Computed values

CCSD(T)//ωB97X-D3(BJ) gives the electron-induced heterolytic cleavage ReO3F → ReO2F⁺ + O⁻ in the gas phase (remark: not checked against measurements; some of this molecule's thresholds have a large triples correction) a thermochemical threshold at 0 K of 14.65 eV.
DD-PBE0 on HSE06 geometries predicts that the point defect V_{Si} in sinoite (Si2N2O) (charge -3, spin 1/2, about C1 symmetry, nucleus: Si with 1 O at 1.63 Å and 3 N at 1.65 to 1.74 Å, 1.65 Å from the atom with the most spin) (remark: the isotropic part lacks core polarization) has an isotropic hyperfine interaction with the ²⁹Si nucleus of 32.9 MHz and an anisotropic HF interaction constant b for ²⁹Si (defined by A∥ = a + 2b) of -1.80 MHz.
DFT (r2SCAN) predicts that a Ga atom (with a share of the trapped electrons; neighbours O at 1.89, 1.93 and 1.96 Å; nearest metal In at 2.83 Å; 1.55 Å from the defect) at an O vacancy (charge 0; the missing O was bonded to 1 In, 2 Ga and 1 Zn; nearest metals Ga at 1.5 Å, In at 1.9 Å, Zn at 2.0 Å, Ga at 2.4 Å and In at 3.2 Å) in amorphous In-Ga-Zn oxide (In:Ga:Zn = 2:1:3) (remark: such values missed their lab check; a learned potential made the glass) has a NQCC C_Q for Ga-71 of -17.6 MHz and an electric field gradient asymmetry parameter of 0.48.
r²SCAN with HSE06 band edges predicts that the point defect Cu_{Al} in corundum (Al2O3) (remark: such peaks were too low in GaN; this method missed its lab check on levels) has a vertical emission energy for radiative electron capture by the 0 state of 3.87 eV.
a collision-limit estimate on ωB97M(2)//PBE0-D3(BJ) predicts that the gas-phase reaction SnMe3(dmp) → SnMe3 + dmp (dmp: 3-dimethylaminopropyl) (remark: not checked against measurements) has a log10 k_∞ (s⁻¹), upper bound, 200 °C of -11.7, a log10 k_∞ (s⁻¹), upper bound, 300 °C of -6.0 and a log10 k_∞ (s⁻¹), upper bound, 400 °C of -2.0.
CCSD(T)//ωB97X-D3(BJ) gives the gas-phase dissociative ionization e⁻ + InCl2(SMe) → InCl2 + SMe⁺ + 2 e⁻ (remark: not checked against measurements) a thermochemical threshold at 0 K of 12.05 eV.
B2GP-PLYP-D3(BJ)//ωB97X-D3(BJ) predicts that gaseous Rh(C5Me5)(CO) (name: carbonyl(pentamethylcyclopentadienyl)rhodium) (remark: not checked against measurements; a ground state's spin is unsure) has an IP_vert of 6.21 eV, an ionization energy (adiabatic) of 6.06 eV, a vertical electron affinity (VEA) of 1.00 eV and an adiabatic EA of 1.32 eV.
hybrid DFT (HSE06) gives the point defect V_{C} in 4H-SiC (4H polytype, charge +1, spin 1/2, on the quasi-cubic site of C, about Cs symmetry, nucleus: C with 4 Si at 1.86 to 1.89 Å, 4.87 Å from the atom with the most spin, mean of 4 alike) a ¹³C isotropic hyperfine parameter a_iso of 18.3 MHz, a ¹³C anisotropic hyperfine parameter b (A∥ = a + 2b) of 2.65 MHz, a local spin population from Voronoi analysis of 0.028 electrons, a PAW-sphere s spin population of the atom of 0.003 electrons and a p-projected spin magnetization within the atom's PAW sphere of 0.013 electrons.
PBE0-D3(BJ)/SMD//B3LYP-D4 with 12 explicit outer waters gives the reaction [Ca(H2O)8]²⁺ + C3H2O4²⁻ ⇌ [Ca(C3H2O4)(H2O)7] + H2O in aqueous solution (ligand, in any protonation state: malonate) (remark: the same calculation in ωB97M-V/SMD missed its lab check; the method's mean absolute error on like measurements is 2.2 log units) a log K for binding at 25 °C of 4.8.
r²SCAN ΔSCF predicts that Ir on Si's site in beta-Si3N4 (space group P63/m) (charge +1, atom: Ir with 4 N at 1.84 to 1.98 Å, part of the defect) (remark: such values missed their lab check, which had only other elements; the frozen core may make Ir's shifts too large) has an initial-state component of the Ir 4f XPS chemical shift, referenced to the iridium interstitial in the -3 charge state of 7.49 eV.
rev-vdW-DF2 predicts that a layer of atomic F on the Si-terminated C54-TiSi2(111) surface (axes a < b < c, 10.3 F atoms/nm²) (remark: this method missed its lab check on pure metals; the clean surface is partly reconstructed; the layer reconstructs the surface, and other reconstructions may be lower) has a mean adsorption energy per F atom (F taken from gaseous HF minus ½ H2, negative if exothermic) of -1.34 eV.
HSE06 ΔSCF on r²SCAN+rVV10 geometries gives a C atom (bonded to H, 2 C and Ru; one of 8 alike) of intact adsorbed Ru(EtCp)2 on bare a-InGaZnO4 surface (surface coverage 0.86 nm⁻²) (remark: not checked against measurements; one small patch, and a learned potential made the glass; a bond of the surface opens) a core-level C 1s binding-energy shift (relative to C bonded to H, 2 C and Ru in gaseous Ru(EtCp)2, 1.43, 1.43 and 2.18 Å from its heavy neighbours) of 1.36 eV.